Simulation summary

Crystal & Space group & Functional & Result \\
\hline
TaNiRuZn & F-43m & r²SCAN & Zn 3d PDOS per atom integrated over occupied states 9.9; normalized first moment of the occupied Zn 3d projected density of states about EF -7.45 eV \\
MnCuAu₆ & C2/m & r²SCAN & Mn 3d PDOS per atom integrated over occupied states 5.4; normalized first moment of the occupied Mn 3d projected density of states about EF -3.59 eV; Cu 3d PDOS per atom integrated over occupied states 9.8; normalized first moment of the occupied Cu 3d projected density of states about EF -2.31 eV; Au 5d PDOS per atom integrated over occupied states 9.7; normalized first moment of the occupied Au 5d projected density of states about EF -4.68 eV \\
Ag₃In₂Ga & Cmcm & r²SCAN & Ga 4s PDOS per atom integrated over occupied states 1.4; normalized first moment of the occupied Ga 4s projected density of states about EF -5.92 eV; Ga 4p PDOS per atom integrated over occupied states 2.2; normalized first moment of the occupied Ga 4p projected density of states about EF -3.27 eV \\
Pb₃(B₃O₇)(NO₃) & Pnma & r²SCAN & N 2p PDOS per atom integrated over occupied states 1.8; nitrogen 2p band centre (filled states only, valence band top at zero) -7.96 eV; O 2p PDOS per atom integrated over occupied states 4.8; oxygen 2p band centre (filled states only, valence band top at zero) -3.13 eV \\
La2ScZrAs4 & P2/m & r²SCAN & La 5d PDOS per atom integrated over occupied states 2.1; La 4f PDOS per atom integrated over occupied states 0.2; normalized first moment of the occupied La 4f projected density of states about EF -2.02 eV; Sc 3d PDOS per atom integrated over occupied states 1.7; normalized first moment of the occupied Sc 3d projected density of states about EF -2.52 eV; Zr 4d PDOS per atom integrated over occupied states 2.8 \\
KPbTaSe4 & P21/m & r2SCAN+rVV10 & Se 4p PDOS per atom integrated over occupied states 4.6; selenium 4p band centre (filled states only, valence band top at zero) -1.73 eV \\
fluorite-type LaH₂ & - & r²SCAN & La 5d PDOS per atom integrated over occupied states 2.0; normalized first moment of the occupied La 5d projected density of states about EF -2.73 eV; La 4f PDOS per atom integrated over occupied states 0.1; normalized first moment of the occupied La 4f projected density of states about EF -2.86 eV; H 1s PDOS per atom integrated over occupied states 1.1; normalized first moment of the occupied H 1s projected density of states about EF -4.22 eV \\
GdOs₂Si₂ & I4/mmm & r²SCAN & Si 3p PDOS per atom integrated over occupied states 2.8; normalized first moment of the occupied Si 3p projected density of states about EF -3.95 eV \\